Q: What does HSE give for a CdBeSe2(110) slab (space group Pmc21) (film thickness 13.5 Å)?
A: The mean distance to the nearest neighbour is 2.304 Å, the distance between the film's outermost nuclei is 11.55 Å and the shortest distance between two atoms is 2.114 Å.

Task: estimate the r²SCAN result for a NiIrScMg(110) slab (space group F-43m) (film thickness 11.0 Å).
Answer: mean distance to the nearest neighbour 2.624 Å, distance between the film's outermost nuclei 9.184 Å and shortest distance between two atoms 2.507 Å

Task: estimate the GGA-PBEsol result for an Al8Co2Fe(001) slab (space group Immm) (film thickness 15.9 Å) (remark: not the ground state).
Answer: mean distance to the nearest neighbour 2.434 Å, distance between the film's outermost nuclei 14.46 Å and shortest distance between two atoms 2.324 Å

Task: estimate the HSE result for a SnZnAsSb(010) slab (space group Cc) (film thickness 4.3 Å).
Answer: mean distance to the nearest neighbour 2.533 Å, distance between the film's outermost nuclei 2.713 Å and shortest distance between two atoms 2.432 Å

Q: What does r²SCAN give for an Al4NiRh5(110) slab (space group P4/mmm) (film thickness 8.4 Å)?
A: The mean distance to the nearest neighbour is 2.521 Å, the distance between the film's outermost nuclei is 6.428 Å and the shortest distance between two atoms is 2.462 Å.

Task: estimate the r²SCAN result for a CoHf2Si2(010) slab (space group C2/m) (film thickness 7.7 Å).
Answer: mean distance to the nearest neighbour 2.414 Å, distance between the film's outermost nuclei 6.393 Å and shortest distance between two atoms 2.157 Å

Task: estimate the GGA-PBEsol result for the (111) surface of L12 ZrAl3 (space group Pm-3m) (11.8 Å film).
Answer: mean distance to the nearest neighbour 2.825 Å, distance between the film's outermost nuclei 9.829 Å and shortest distance between two atoms 2.770 Å

Task: estimate the r²SCAN result for a Ti3Zr3GeSi2(10-10) slab (space group P-62m) (film thickness 12.2 Å).
Answer: mean distance to the nearest neighbour 2.657 Å, distance between the film's outermost nuclei 10.79 Å and shortest distance between two atoms 2.581 Å

Task: estimate the rVV10 result for a freestanding sheet of GdSI (space group Pmmn) (number of layers: 1).
Answer: mean distance to the nearest neighbour 2.866 Å, height between the outermost atoms 6.840 Å, lattice constant a 4.255 Å and lattice constant b 5.396 Å

Task: estimate the r²SCAN result for a Cr3N(11-20) slab (space group P6322) (film thickness 6.9 Å).
Answer: mean distance to the nearest neighbour 1.887 Å, distance between the film's outermost nuclei 5.726 Å and shortest distance between two atoms 1.847 Å

Q: What does HSE give for an ordered Mg0.25Cd0.25Zn0.5Se(010) slab (space group Cm) (film thickness 8.2 Å)?
A: The mean distance to the nearest neighbour is 2.459 Å, the distance between the film's outermost nuclei is 6.659 Å and the shortest distance between two atoms is 2.393 Å.

Task: estimate the r²SCAN result for a Mo4VGeSi2(101) slab (space group I4/mcm) (film thickness 8.6 Å).
Answer: mean distance to the nearest neighbour 2.520 Å, distance between the film's outermost nuclei 7.392 Å and shortest distance between two atoms 2.389 Å

Q: What does r²SCAN give for a Ni3SrGe2(10-10) slab (space group P63/mmc) (film thickness 6.9 Å)?
A: The mean distance to the nearest neighbour is 2.450 Å, the distance between the film's outermost nuclei is 5.606 Å and the shortest distance between two atoms is 2.237 Å.

Q: What does GGA-PBEsol give for a Zn3Ni4Mn2(110) slab (space group C2/m) (film thickness 9.9 Å)?
A: The mean distance to the nearest neighbour is 2.421 Å, the distance between the film's outermost nuclei is 8.798 Å and the shortest distance between two atoms is 2.317 Å.

Q: What does HSE give for a double perovskite ReInSr2O6(010) slab (film thickness 11.5 Å)?
A: The mean distance to the nearest neighbour is 2.049 Å, the distance between the film's outermost nuclei is 10.82 Å and the shortest distance between two atoms is 1.775 Å.

Q: What does r²SCAN give for the (10-10) surface of La3RuIn (space group P63/mmc) (6.5 Å film)?
A: The mean distance to the nearest neighbour is 2.908 Å, the distance between the film's outermost nuclei is 4.423 Å and the shortest distance between two atoms is 2.669 Å.